DFT results

Fr₂RbTaTe₄ in I4̄2m, tetragonal was studied in r²SCAN+rVV10, where its average Bader volume of Fr equals 45.9 Å^3, its average Bader volume of Rb equals 32.4 Å^3, its average Bader volume of Ta equals 19.2 Å^3 and its average Bader volume of Te equals 57.5 Å^3.